Calculated properties

Q: What does HISS give for H₄I₂Rb₂SSe [Pmm2] (remark: doubtful: it includes the strain energy of another functional's geometry)?
A: The ΔH_mix relative to RbH₂SeI (Pmma) and RbH₂SI (Pmma) is -0.290 meV atom⁻¹.